DFT results

r²SCAN run on AlMo5 (Cmmm, no. 65) finished: min. optical phonon freq. at Γ (imag. as negative) = 154.5 1/cm
RPA@r2SCAN run on V2Fe (P-3m1, no. 164) finished: formation energy = -0.1 eV per atom
SG4 run on BaGeF4 (Amm2) finished: atomic volume = 18 A^3/atom
SOGGA run on Y3Zr (Pm-3m, no. 221) finished: atomic volume = 28 A^3/atom
PBEsol run on LaY2InN (P4/mmm) finished: bulk modulus B_0 = 85 GPa
PBEsol run on Cr6AlGa2C3 (C2/m, no. 12) finished: formation energy = -0.2 eV per atom
HSE06 run on In2NAs (P3m1), -1.5% biaxial strain in the (10-10) plane finished: N(E) within ~0.2 eV of E_F = 0.107 states/eV per atom
SevenNet-0 (machine-learned potential) run on W3Ti (Pmm2, no. 25) finished: formation energy = -0.2 eV per atom
r²SCAN run on FeNi2ZnN (P4/mmm, no. 123) finished: atomic volume = 11 A^3/atom
HSE06 run on Pb4GeSe2Te3 (R3m, no. 160), lattice parameters set to Pb4SnSe2Te3 values finished: calculated minimum vertical band gap = 0.953 eV
r²SCAN run on YNi2Zn4 (I4/mmm, no. 139) finished: formation energy = -0.3 eV per atom
LDA (VWN) run on RbClF (I4/mmm, no. 139), lattice parameters set to CsClF values finished: calculated minimum vertical band gap = 2.829 eV
HSE06 run on PbFBr (P4/nmm), on the lattice of PbFCl finished: calculated minimum vertical band gap = 3.527 eV
r²SCAN run on Cs3RbN6I2 (P4) finished: formation energy = -0.8 eV per atom
PBEsol run on CsBiS2 (R3m, no. 160) (remark: without LO-TO splitting) finished: highest-frequency Γ mode without LO–TO splitting = 249 1/cm
WC run on YGa3 (Pm-3m, no. 221) finished: N(E) within ~0.2 eV of E_F = 0.410 states/eV per atom, ⟨v_F⟩ = 7.580 10⁵ m/s